- monolayer MoS2, one impact of a neutral 25 eV Xe atom, incident along the normal, aimed at a point 0.1 Å from the highest Mo atom, on a line that passes 1.77 Å from S at the top and 1.80 Å from S at the top, slab at 0 K: r2SCAN molecular dynamics (remark: not checked against measurements; one trajectory, not a mean) final kinetic energy of the scattered Xe atom 5.20 eV, reflected Xe energy as a percentage of its incident energy 20.8 %, angle of emergence of the backscattered Xe from the normal 5 °, total scattering angle of reflected Xe with respect to the incident beam direction 175 °
- clean Mo(110) surface, one impact of a neutral 25 eV Xe atom, impacting along the normal, in-plane distances 0.87 Å from the uppermost Mo and 0.84 Å from an Mo 2.1 Å below the top, at 0 K: r2SCAN molecular dynamics (remark: one trajectory, not a mean) final kinetic energy of the scattered Xe atom 1.88 eV, reflected Xe energy as a percentage of its incident energy 7.5 %, angle of emergence of the backscattered Xe from the normal 13 °, total scattering angle of reflected Xe with respect to the incident beam direction 167 °